Simulation summary

At the DFT (r2SCAN) level, monoclinic MgCd<sub>5</sub>S<sub>6</sub> in Cm, No. 8 shows a frequency of the highest optical mode at Γ in the computed cell of 336.2 cm⁻¹ and an excess enthalpy over a mechanical mixture of F-43m CdS and F-43m MgS of 0.459 meV atom⁻¹. According to PET-OMat-S (machine-learned potential), tetragonal MnIr<sub>3</sub> in P4/mmm, No. 123 (+0.75% biaxial strain in the (110) plane) (remark: not the ground state) has a frequency of the highest optical mode at Γ in the computed cell of 240.3 cm⁻¹, a total energy per atom referenced to zero strain of 2.668 meV atom⁻¹ and an average in-plane normal stress (+ tensile, − compressive) of 4.087 GPa. At the EAM (force field) level, hcp elemental iron in P6<sub>3</sub>/mmc, No. 194 shows a frequency of the highest optical mode at Γ in the computed cell of 250.6 cm⁻¹. According to r2SCAN+D3(BJ), monoclinic Te<sub>2</sub>AsPCl<sub>2</sub> in Pm, No. 6 has a frequency of the highest optical mode at Γ in the computed cell of 331.5 cm⁻¹ and an excess enthalpy over a mechanical mixture of P3m1 TeAsCl and P3m1 TePCl of -7.425 meV atom⁻¹. At the PET-OMat-S (machine-learned potential) level, tetragonal Cs<sub>2</sub>NbF<sub>4</sub> in I4/mmm, No. 139 (on the lattice of Cs2VF4) shows a frequency of the highest optical mode at Γ in the computed cell of 540.7 cm⁻¹. According to DFT (r2SCAN), cubic InSnSb in F-43m, No. 216 has a frequency of the highest optical mode at Γ in the computed cell of 98.29 cm⁻¹. At the MACE-MPA-0 (machine-learned potential) level, SrCa2SnO in P4/mmm shows a frequency of the highest optical mode at Γ in the computed cell of 336.5 cm⁻¹. At the DFT (r2SCAN) level, K2RbIrH6 in Fm-3m shows a frequency of the highest optical mode at Γ in the computed cell of 2145 cm⁻¹. At the DFT (PBEsol) level, YCuTe2 in Cm shows a frequency of the highest optical mode at Γ in the computed cell of 184.4 cm⁻¹. At the hybrid DFT (HSE06) level, La3LuSe4F4 in Imm2 shows a frequency of the highest optical mode at Γ in the computed cell of 420.9 cm⁻¹ and an excess enthalpy over a mechanical mixture of Cmcm LuSeF and Cmcm LaSeF of 21.98 meV atom⁻¹. At the DFT (LDA) level, Pb6SeSTe4 in C2/m, no. 12 shows a frequency of the highest optical mode at Γ in the computed cell of 169.0 cm⁻¹ and an excess enthalpy over a mechanical mixture of P-3m1 Pb<sub>3</sub>SeTe<sub>2</sub> and P-3m1 Pb<sub>3</sub>STe<sub>2</sub> of 0.901 meV atom⁻¹. At the SevenNet-l3i5 (machine-learned potential) level, GaAl2N2P in Cm shows a frequency of the highest optical mode at Γ in the computed cell of 633.0 cm⁻¹. At the r2SCAN+D3(BJ) level, HfVI6 in C2/m (-0.75% biaxial strain in the (0001) plane) shows a frequency of the highest optical mode at Γ in the computed cell of 211.6 cm⁻¹, a maximum site-projected spin moment of 2.634 μ_B, a total energy per atom referenced to zero strain of 0.348 meV atom⁻¹ and an average in-plane normal stress (+ tensile, − compressive) of -0.202 GPa. At the DFT (PBEsol) level, monoclinic Zn<sub>2</sub>Sn<sub>3</sub>O<sub>8</sub> in C2/m, No. 12 shows a frequency of the highest optical mode at Γ in the computed cell of 653.0 cm⁻¹. At the r2SCAN+D3(BJ) level, orthorhombic YSeCl in Pmmn, No. 59 shows a frequency of the highest optical mode at Γ in the computed cell of 262.1 cm⁻¹. According to rVV10, In2TeSe in Cm has a frequency of the highest optical mode at Γ in the computed cell of 199.5 cm⁻¹ and an excess enthalpy over a mechanical mixture of R3m InSe and R3m InTe of 7.834 meV atom⁻¹. At the DFT (r2SCAN) level, monoclinic NaIn<sub>2</sub>Cl<sub>3</sub> in C2/m, No. 12 shows a frequency of the highest optical mode at Γ in the computed cell of 199.2 cm⁻¹. According to hybrid DFT (HSE06), monoclinic ordered In<sub>0.75</sub>Al<sub>0.25</sub>As<sub>0.5</sub>Sb<sub>0.25</sub>P<sub>0.25</sub> in Cm, No. 8 has a frequency of the highest optical mode at Γ in the computed cell of 365.5 cm⁻¹ and an excess enthalpy over a mechanical mixture of Cmm2 In<sub>3</sub>AlAs<sub>2</sub>Sb<sub>2</sub> and Cmm2 In<sub>3</sub>AlAs<sub>2</sub>P<sub>2</sub> of 16.39 meV atom⁻¹. At the SevenNet-l3i5 (machine-learned potential) level, tetragonal CrNi<sub>4</sub> in I4/m, No. 87 shows a frequency of the highest optical mode at Γ in the computed cell of 305.9 cm⁻¹. At the DFT (r2SCAN) level, monoclinic Cd<sub>2</sub>ZnSe<sub>3</sub> in Cm, No. 8 shows a frequency of the highest optical mode at Γ in the computed cell of 219.3 cm⁻¹. At the DFT (r2SCAN) level, hexagonal Na<sub>3</sub>Ca<sub>3</sub>AsSb<sub>2</sub> in P-62m, No. 189 shows a frequency of the highest optical mode at Γ in the computed cell of 230.4 cm⁻¹. According to PET-OMat-S (machine-learned potential), tetragonal Y<sub>2</sub>AsN in P4/mmm, No. 123 has a frequency of the highest optical mode at Γ in the computed cell of 281.3 cm⁻¹. According to vdW-DF3-opt2, orthorhombic ordered Zn<sub>0.5</sub>Cd<sub>0.5</sub>Se in Cmmm, No. 65 has a frequency of the highest optical mode at Γ in the computed cell of 217.8 cm⁻¹ and an excess enthalpy over a mechanical mixture of P42/mnm CdSe and P42/mnm ZnSe of 8.618 meV atom⁻¹. According to hybrid DFT (HSE06), Cu3Au-type Pd<sub>3</sub>Sn has a frequency of the highest optical mode at Γ in the computed cell of 211.8 cm⁻¹. According to DFT (r2SCAN), rhombohedral NaScCu<sub>2</sub>Cl<sub>6</sub> in R-3, No. 148 has a frequency of the highest optical mode at Γ in the computed cell of 308.4 cm⁻¹. At the DFT (r2SCAN) level, RbMgAsBr3Cl3 in P1 shows a frequency of the highest optical mode at Γ in the computed cell of 304.8 cm⁻¹ and an excess enthalpy over a mechanical mixture of P312 RbMgAsCl<sub>6</sub> and P312 RbMgAsBr<sub>6</sub> of -1.192 meV atom⁻¹. At the DFT (LDA) level, GaBr in Cmcm shows a frequency of the highest optical mode at Γ in the computed cell of 322.1 cm⁻¹. At the PET-OMat-S (machine-learned potential) level, monoclinic Li<sub>3</sub>Cr<sub>2</sub>MoO<sub>6</sub> in C2/m, No. 12 shows a frequency of the highest optical mode at Γ in the computed cell of 588.7 cm⁻¹. At the DFT (LDA) level, BP in Fmm2 shows a frequency of the highest optical mode at Γ in the computed cell of 986.2 cm⁻¹. At the DFT (r2SCAN) level, monoclinic ordered MgS<sub>0.6</sub>Se<sub>0.4</sub> in Cm, No. 8 shows a frequency of the highest optical mode at Γ in the computed cell of 366.6 cm⁻¹. According to MACE-MPA-0 (machine-learned potential), monoclinic Ge<sub>4</sub>Sn<sub>3</sub>C in Pm, No. 6 has a frequency of the highest optical mode at Γ in the computed cell of 455.9 cm⁻¹. According to SevenNet-0 (machine-learned potential), rhombohedral MgSiSe<sub>3</sub> in R-3, No. 148 has a frequency of the highest optical mode at Γ in the computed cell of 346.7 cm⁻¹.